[r2SCAN] Pt8Ga [I4/mmm]: enthalpy of formation = -0.20 eV per atom
[PBEsol+SOC] Ti3Cu4 [I4/mmm], under biaxial strain of +2% in the (001) plane: magnetic moment = 0.04 μB per atom
[PBEsol] Be5Ti [P6/mmm]: enthalpy of formation = -0.20 eV per atom
[MS2] PbBe3TeSSe2 [Cm] (remark: doubtful: it includes the strain energy of another functional's geometry): enthalpy of formation = -0.50 eV per atom
[r²SCAN+SOC] CdCoS2 [P-4m2] (remark: not the ground state): CBM effective mass = 0.97 m₀
[HSE06] MnAlIn [Imma] (remark: not the ground state): E_mix (ref. MnAl2 and MnIn2, both P4/mmm) = 63.80 meV atom⁻¹, Poisson's ratio from the Hill-averaged bulk and shear moduli = 0.222, polycrystalline longitudinal elastic wave velocity vl = 4.351 km s⁻¹, aggregate shear-wave velocity VS = 2.600 km s⁻¹, elastic-constant Debye temperature TD = 310.2 K
[r²SCAN+D3(BJ)] YBiS2Se [P2/m] (remark: doubtful): directionally averaged hole effective mass (harmonic mean) = 1.139 m₀
[LDA] TaPd2 [Immm], under biaxial strain of +3.6% in the (001) plane: ⟨vF⟩ = 5.063 10⁵ m/s, E_strain = 48.06 meV atom⁻¹, mean biaxial stress (tension positive) = 13.74 GPa